First-principles data

Calculations on YGe3 [Cmcm, orthorhombic] with PBEsol with the coupling to phonons yield a Sommerfeld constant γ of 4.65 mJ/(mol K²).
Calculations on D022 HfGa3 [I4/mmm] with PBEsol with the coupling to phonons yield a Sommerfeld constant γ of 3.04 mJ/(mol K²).
Calculations on TiSeS [P-3m1] with PBEsol with the coupling to phonons yield a Sommerfeld constant γ of 2.43 mJ/(mol K²).
Calculations on Pd2PtAg [Cmmm, orthorhombic] with PBEsol with the coupling to phonons yield a Sommerfeld constant γ of 12.09 mJ/(mol K²).
With PBEsol with the coupling to phonons, we obtain for Ba2CdZn [Fm-3m, cubic] a Sommerfeld constant γ of 9.79 mJ/(mol K²).
With PBEsol with the coupling to phonons, we obtain for CsIrPtAs2 [I-4m2, tetragonal] a Sommerfeld constant γ of 13.73 mJ/(mol K²).
With PBEsol with the coupling to phonons, we obtain for LiPd2H2 [I4/mmm] a Sommerfeld constant γ of 3.13 mJ/(mol K²).
Calculations on SrAg2Tl [Pmma, orthorhombic] with PBEsol with the coupling to phonons yield a Sommerfeld constant γ of 5.13 mJ/(mol K²).